ordered Zr0.5Hf0.5N (R-3m, No. 166) | WC | DOS near EF (about ±0.2 eV) 0.319 states/eV per atom | average band velocity magnitude at EF 8.435 10⁵ m/s
MnWB4 (Immm, No. 71) | r²SCAN+rVV10 | magnetization M 0.6 μB per atom
HgSO4 (Pmn2_1, No. 31) | r²SCAN | lowest optical phonon frequency at Γ (imaginary shown as negative) 41.35 cm⁻¹
Lu6TeS12 (R-3) | PET-OMat-S (machine-learned potential) | lowest optical phonon frequency at Γ (imaginary shown as negative) 56.43 cm⁻¹
ScIn2GaO6 (P-6m2, No. 187) | r²SCAN | calculated band gap 2.5 eV
Ta2W2Ru (C2/m) | r²SCAN+SOC | formation energy per atom -0.1 eV/atom
ScBi3S6 (R-3, No. 148) | r²SCAN | hole effective mass (harmonic mean over directions) 1.010 m0
MgZn5S5Se (Cm) | GGA-PBEsol | Debye characteristic temperature from elastic data 330.5 K
LaAu2AgZn2 (P-3m1, No. 164) | GGA-PBEsol | ab-plane ρ × λ 10.76 10⁻¹⁶ Ω m² | Poisson's ratio νH in the Hill approximation 0.369 | longitudinal wave velocity of the polycrystalline aggregate 3.504 km/s | polycrystalline transverse sound velocity 1.598 km/s | Debye characteristic temperature from elastic data 199.4 K
La3MgN (P4/mmm, No. 123), on the lattice of La3ZnN | GGA-PBEsol | c-axis resistivity scaling figure of merit (ρ0λ) 20.89 10⁻¹⁶ Ω m²
hexagonal ZrO (P-62m) | r²SCAN | cell length a 5.284 Å | length of lattice vector c 3.193 Å | ρ 6.918 g/cc | average nearest-neighbor distance 2.184 Å | smallest first-neighbour distance of oxygen 2.144 Å | longest O bond length in the first coordination shell 2.264 Å
TaZrMo4 (F-43m) | MS2 | formation energy per atom 0.0 eV/atom
GeF4 (I-43m, No. 217), at 6 GPa | PBEsol0 | calculated lowest direct bandgap 8.611 eV
Hf3TaP4 (P3m1) | SevenNet-l3i5 (machine-learned potential) (remark: without LO-TO splitting) | ω_max(Γ) 367 cm⁻¹
Hf4AlSiC2 (P-6m2, No. 187) | r²SCAN | formation energy per atom -0.8 eV/atom
MgPtSi (P4/nmm, No. 129), on the lattice of MgNiSi | AM05 | calculated band gap 0.0 eV [observed: unstrained MgPtSi (phase not stated): band gap 0 eV (a metal, no gap)]
TiRu5 (Amm2, No. 38) | TM | calculated band gap 0.0 eV
Hf2CrMn2Fe (C2/m) | GGA-PBEsol | formation energy per atom -0.3 eV/atom
ordered Sc0.25Al0.75N (P3m1, No. 156), -1% biaxial strain in the (0001) plane | DD-r²SCANH | calculated lowest direct bandgap 4.737 eV
Pb6SSe5 (C2/m), +1% biaxial strain in the (100) plane | HISS | volume per atom 29 Å³/atom
MgTiRhAl (F-43m, No. 216) | HSE | calculated lowest direct bandgap 1.858 eV
GeGa2O4 (Ama2, No. 40), +2% biaxial strain in the (010) plane | GFN1-xTB (tight binding) | volume per atom 16 Å³/atom
SrMg2BiSb (Cmcm, No. 63) | SCAN+rVV10 (remark: doubtful: the cell and its end members may not have kept one structure) | SrMg2Bi2–SrMg2Sb2 mixing energy (I4/mmm endmembers as reference) 3.087 meV per atom
Zr6Cr3NiIr2 (Cmmm) | r²SCAN+rVV10 | volume per atom 17 Å³/atom
WZ InAs | r²SCAN | cell length a 4.310 Å | length of lattice vector c 7.083 Å | ρ 5.529 g/cc | average nearest-neighbor distance 2.643 Å | smallest first-neighbour distance of arsenic 2.643 Å | longest As bond length in the first coordination shell 2.652 Å [observed: a = 4.274 Å (wurtzite); InAs (F-43m): density 5.7 g/cm³]
AlSbO4 (P3_121, No. 152) | r²SCAN+D4 | volume per atom 15 Å³/atom
In5P4As (I-4m2) | r²SCAN | cell length a 4.207 Å | length of lattice vector c 29.70 Å | ρ 4.883 g/cc | average nearest-neighbor distance 2.569 Å
BaMgAu2V2O8 (P-3, No. 147) | B1WC | calculated band gap 2.9 eV
LiZn2GaPb (I-4m2, No. 119) | r²SCAN+SOC | volume per atom 21 Å³/atom
Ba2Rh2Zn (R-3m, No. 166) | GGA-PBEsol | volume per atom 32 Å³/atom
Hf2ZrGa3Al6 (Fmmm, No. 69) | PET-MAD-S 1.6 (machine-learned potential) (remark: without LO-TO splitting) | ω_max(Γ) 313 cm⁻¹
MgTiN2 (R-3m, No. 166), +2% biaxial strain in the (0001) plane | revM06 | calculated band gap 3.2 eV